Calculated properties

MnRu3 [P6_3/mmc]
functional: r2SCAN
maximum atomic magnetic moment μ_max: 3.27 μB
magnetic polarization J: 0.25 T
magnitude of the spin polarisation P at the Fermi energy: 4 %
energetic preference for ferromagnetism over the lowest-lying alternative ordering: 167 meV per magnetic atom